Simulation summary

ordered In0.5Ga0.5Sb (P-4m2, no. 115), neutral V_Ga (site 1 of 2), 24 atoms/cell by PBE → mean outward shift of the defect site's first shell of neighbours -0.240 Å, largest shift of a host atom 0.307 Å
trilithium bismuthide (P6_3/mmc, no. 194), neutral V_Li (9-fold site), 24 atoms/cell by PBEsol → mean outward shift of the defect site's first shell of neighbours -0.078 Å, largest shift of a host atom 0.094 Å
cubic perovskite caesium cadmium fluoride (Pm-3m, no. 221), neutral V_Cd, 40 atoms/cell by r2SCAN → mean outward shift of the defect site's first shell of neighbours 0.169 Å, largest shift of a host atom 0.169 Å
Hf2GeSiO8 (I-4), neutral Ge-on-Hf antisite (site 2 of 2), 24-atom cell by PBEsol → mean outward shift of the defect site's first shell of neighbours -0.034 Å, largest shift of a host atom 0.222 Å
AlCu2O4Sc (C2/m, no. 12), neutral Al_Sc, 32 atoms/cell by PBEsol → mean outward shift of the defect site's first shell of neighbours -0.143 Å, largest shift of a host atom 0.154 Å
ordered Ge0.2Si0.8C (R3m, no. 160), neutral Si_C (site 3 of 5), 40 atoms/cell by PBE → mean outward shift of the defect site's first shell of neighbours 0.215 Å, largest shift of a host atom 0.322 Å
Ge3Si5Ta2W2 (Pm, no. 6), neutral V_Ta (next to 3 Ge and 7 Si), 24 atoms/cell by r2SCAN → mean outward shift of the defect site's first shell of neighbours -0.064 Å, largest shift of a host atom 0.211 Å
cubic Y2O3 (Ia-3), neutral Y vacancy (site 1 of 2), 40-atom cell by PBEsol → mean outward shift of the defect site's first shell of neighbours 0.241 Å, largest shift of a host atom 0.292 Å
S4VW (P-6m2, no. 187), neutral v_S (next to 3 W), 24 atoms/cell by PBE+D3(BJ) → mean outward shift of the defect site's first shell of neighbours -0.036 Å, largest shift of a host atom 0.047 Å
LiNiO7P2 (C2, no. 5), neutral V_O (site 2 of 4), 33 atoms/cell by r2SCAN → mean outward shift of the defect site's first shell of neighbours 1.134 Å, largest shift of a host atom 1.187 Å
Cd3SeTe2 (P3m1), neutral Te-on-Se antisite (site 2 of 2), 36-atom cell by PBEsol → mean outward shift of the defect site's first shell of neighbours 0.132 Å, largest shift of a host atom 0.158 Å
CHfNTi (R3m, no. 160), neutral V_C, 64 atoms/cell by PBE → mean outward shift of the defect site's first shell of neighbours 0.120 Å, largest shift of a host atom 0.158 Å
BFeNi (Ima2, no. 46), neutral V_B, 24 atoms/cell by PBEsol → mean outward shift of the defect site's first shell of neighbours -0.010 Å, largest shift of a host atom 0.054 Å
YScAlN3 (P3m1), neutral Y-on-Sc antisite, 24-atom cell by PBE → mean outward shift of the defect site's first shell of neighbours 0.063 Å, largest shift of a host atom 0.084 Å
SnSiC2 (P3m1), neutral C vacancy (site 4 of 6), 36-atom cell by PBEsol → mean outward shift of the defect site's first shell of neighbours -0.109 Å, largest shift of a host atom 0.146 Å
C2SiTi (P3m1, no. 156), neutral Ti_Si (site 4 of 4), 48 atoms/cell by PBEsol → mean outward shift of the defect site's first shell of neighbours 0.101 Å, largest shift of a host atom 0.107 Å